Calculated properties

Task: estimate the DFT (PBEsol) result for Sr3Cu2Sn2 [Immm, #71].
Answer: formation energy -0.4 eV per atom

Task: estimate the DFT (PBEsol) result for ThNF [R-3m, #166].
Answer: formation energy -2.9 eV per atom

Task: estimate the SCAN result for NaGaSe2 [Ibam] (remark: doubtful: it includes the strain energy of another functional's geometry).
Answer: formation energy -1.0 eV per atom

Q: What does HSE06 hybrid DFT give for ordered Rb0.8Cs0.2H [R-3m, #166]?
A: The formation energy is -0.2 eV per atom.

Task: estimate the RPA@r2SCAN result for RuWO4 [Cmmm, #65].
Answer: formation energy -1.6 eV per atom

Task: estimate the DFT (PBEsol) result for BaTiS4 [C2/c, #15].
Answer: formation energy -1.4 eV per atom

Task: estimate the mBEEF result for ScPt2Sn [Cmcm, #63] (remark: doubtful: it includes the strain energy of another functional's geometry).
Answer: formation energy -1.0 eV per atom

Task: estimate the DFT (PBEsol) result for IrAuF6 [R-3].
Answer: formation energy -1.2 eV per atom